DFT results

| Formula | Symmetry | Functional | Remark | Formation energy from the elements [eV atom⁻¹] | experiment |
|---|---|---|---|---|---|
| SeCl4 | C2/c, no. 15 | RPBE | it relaxed far from the starting structure | -0.3 | formation enthalpy -188.7 kJ/mol (298 K) |